DFT results

formula  symmetry  functional  remark  net moment [μB/atom]
NiCr2ZrO6  P2/c  r²SCAN+U+rVV10  -  0.0
LaMgTiN3  Pna21  r2SCAN  -  0.0
Gd4O5  P42mc  r2SCAN  -  0.0
AlMgPO  #3  r²SCAN+rVV10  -  0.0
CrVTaB₂  #87  r2SCAN  -  0.0
VMg₃O₄  #10  HSE06  -  0.0
InWCa₃As₅  #1  r2SCAN  -  0.0
Ga₂CuMn₄Hf₂C₃  #63  r2SCAN  the magnetic order is undecided  0.0
Ti₂NiTe₅  #164  r²SCAN+rVV10  -  0.0
Ru₃Mn  #59  r2SCAN  -  0.0
KU2O6  P4mm  r²SCAN+U  -  0.0
IrRuO₅  #20  r²SCAN+U+rVV10  -  0.0
In7Si  P21/m  PBEsol  -  0.0
Y₂BaTe₄  #12  r²SCAN+rVV10  -  0.0
Ba3MgMn6Cu2As6Te2  P3m1  r2SCAN  -  0.0
Ni₂Ag₃O₆  #193  r2SCAN  -  0.1